Calculated properties

According to r2SCAN, rhombohedral yttrium titanium bromide YTiBr6 (R3) (remark: doubtful: it includes the strain energy of another functional's geometry) has a ΔE_mix vs. R-3 YBr3 and R-3 TiBr3 of 31.62 meV atom⁻¹.